When WMoRe2 (Fm-3m) is calculated with r²SCAN, the shear modulus G is 148 GPa and the Young's modulus of elasticity is 388 GPa.

When Zr3Co (#63) is calculated with LDA, the volumetric mass density is 7.48 g/cc and the DOS at the Fermi level is 1.09 per eV per atom. When it is measured, the density is 7.07 g/cm³ (PuBr3 (BRe3) type).